Q: What does RPBE//rev-vdW-DF2 give for HCOOH adsorbed on Mo(110) already carrying 1.7 (CH3)3CN adsorbates per square nanometre (1.75 nm² cell) (remark: the same calculation in rev-vdW-DF2 missed its lab check on clean surfaces; the clean surface's cell may differ in width)?
A: The adsorption energy relative to that on the clean surface (positive = destabilized) is 0.03 eV.

Task: estimate the rev-vdW-DF2 result for Rh(cyclo[CCHCHCHCH]) adsorbed on Al/Rh-terminated RhAl(110) precovered with 3.0 Cl per nm² (1.01 nm² cell) (remark: this method missed its lab check on clean surfaces; it binds differently on the clean surface).
Answer: adsorption energy relative to that on the clean surface (positive = destabilized) -0.24 eV

Q: What does optB88-vdW//rev-vdW-DF2 give for Rh(C2H4)2(C5H7O2) on CO-precovered Rh(211) (7.3 CO per nm²) (1.78 nm² cell, acac: acetylacetonate) (remark: the same calculation in rev-vdW-DF2 missed its lab check on clean surfaces; it binds differently on the clean surface)?
A: The adsorption energy relative to that on the clean surface (positive = destabilized) is 0.93 eV.

Q: What does optB88-vdW//rev-vdW-DF2 give for adsorbed SiI2 on the Ni-terminated δ-phase Ni2Si(100) slab (lattice parameters b < a < c) with a preadsorbed Si coverage of 13.4 nm⁻² (1.05 nm² cell) (remark: the same calculation in rev-vdW-DF2 missed its lab check on clean surfaces; the surface itself rearranges; a bond is so stretched that an adsorbate may be little more than its pieces; the clean surface was searched harder than the layer)?
A: The adsorption energy relative to that on the clean surface (positive = destabilized) is 1.22 eV.

Task: estimate the rev-vdW-DF2 result for H2O adsorbed on Ir(111) precovered with 2.5 Me-amd per nm² (1.61 nm² cell, Me-amd: N,N'-dimethylacetamidinate) (remark: this method missed its lab check on clean surfaces; the clean surface's cell may differ in width; it binds differently on the clean surface).
Answer: adsorption energy relative to that on the clean surface (positive = destabilized) -0.04 eV

Q: What does RPBE//rev-vdW-DF2 give for N2 adsorbed on Ru(0001) precovered with 1,5-cyclooctadiene at 1.3 molecules per nm² (1.59 nm² cell, cod: 1,5-cyclooctadiene) (remark: the same calculation in rev-vdW-DF2 missed its lab check on clean surfaces; the clean surface's cell may differ in width)?
A: The adsorption energy relative to that on the clean surface (positive = destabilized) is -0.01 eV.

Task: estimate the r²SCAN+rVV10//rev-vdW-DF2 result for H adatom on H-precovered (6.1 per nm²), Si-terminated CoSi2(111) (1.49 nm² cell) (remark: the same calculation in rev-vdW-DF2 missed its lab check on clean surfaces; the clean surface's cell may differ in width).
Answer: adsorption energy relative to that on the clean surface (positive = destabilized) 0.18 eV

Task: estimate the RPBE//rev-vdW-DF2 result for TiBr4 adsorbed on Si-terminated C54-TiSi2(111) precovered with 17.6 H per nm² (1.36 nm² cell) (remark: the same calculation in rev-vdW-DF2 missed its lab check on clean surfaces; the surface itself rearranges; an adsorbed state may be short-lived; the layer has a lower arrangement that the search missed; the search may have missed a lower arrangement of the layer; may include a further rebuilding of the surface; it binds differently on the clean surface).
Answer: adsorption energy relative to that on the clean surface (positive = destabilized) -0.08 eV

Q: What does rev-vdW-DF2 give for SiCl4 adsorbed on Si-terminated tetragonal MoSi2(112) precovered with 1.8 C6H6 per nm² (1.65 nm² cell) (remark: this method missed its lab check on clean surfaces; the clean surface's cell may differ in width)?
A: The adsorption energy relative to that on the clean surface (positive = destabilized) is -0.14 eV.

Q: What does rev-vdW-DF2 give for atomic H adsorbed on Al/Ni-terminated NiAl(110) precovered with 4.9 Al(CH3) per nm² (1.64 nm² cell) (remark: this method missed its lab check on clean surfaces; the clean surface's cell may differ in width)?
A: The adsorption energy relative to that on the clean surface (positive = destabilized) is 0.09 eV.

Q: What does RPBE//rev-vdW-DF2 give for SiH2I2 on MnP-type RhSi(011) (axes b < a < c), Si termination, precovered with 8.2 I per nm² (1.58 nm² cell) (remark: the same calculation in rev-vdW-DF2 missed its lab check on clean surfaces; an adsorbed state may be short-lived; it may split as it lands; it binds differently on the clean surface)?
A: The adsorption energy relative to that on the clean surface (positive = destabilized) is -0.03 eV.

Q: What does optB88-vdW//rev-vdW-DF2 give for SiH3SiH2 adsorbed at Co/Si-terminated CoSi(100) with 0.6 nm⁻² of pre-adsorbed iPr-dad (1.56 nm² cell, iPr-dad: 1,4-diisopropyl-1,4-diazabutadiene) (remark: the same calculation in rev-vdW-DF2 missed its lab check on clean surfaces; the clean surface's cell may differ in width)?
A: The adsorption energy relative to that on the clean surface (positive = destabilized) is -0.21 eV.

Q: What does rev-vdW-DF2 give for Al(C2H5)3 adsorbed on Al/Sc-terminated Al3Sc(111) precovered with 2.5 Me-amd per nm² (2.03 nm² cell, Me-amd: N,N'-dimethylacetamidinate) (remark: this method missed its lab check on clean surfaces; the layer rearranges into a higher form than its reference, and a lower one may exist; the clean surface's cell may differ in width)?
A: The adsorption energy relative to that on the clean surface (positive = destabilized) is 0.64 eV.

Q: What does r²SCAN+rVV10//rev-vdW-DF2 give for AlH(CH3) adsorbed on Al-terminated RuAl(100) precovered with 1.9 chd per nm² (1.61 nm² cell, chd: 1,3-cyclohexadiene) (remark: the same calculation in rev-vdW-DF2 missed its lab check on clean surfaces; the clean surface's cell may differ in width)?
A: The adsorption energy relative to that on the clean surface (positive = destabilized) is -0.10 eV.

Q: What does rev-vdW-DF2 give for Cu(Me-amd) adsorbed on Al-terminated θ-CuAl2(001) precovered with 2.2 Me-amd per nm² (1.83 nm² cell, Me-amd: N,N'-dimethylacetamidinate) (remark: this method missed its lab check on clean surfaces; the surface itself rearranges; it may split as it lands; an adsorbed state may be short-lived; the layer has a lower arrangement that the search missed; the clean surface's cell may differ in width)?
A: The adsorption energy relative to that on the clean surface (positive = destabilized) is 0.21 eV.

Q: What does r²SCAN+rVV10//rev-vdW-DF2 give for MoCl4 adsorbed on Si-terminated Mo3Si(110) precovered with 14.8 H per nm² (1.35 nm² cell) (remark: the same calculation in rev-vdW-DF2 missed its lab check on clean surfaces; an adsorbed state may be short-lived; it may split as it lands)?
A: The adsorption energy relative to that on the clean surface (positive = destabilized) is -0.08 eV.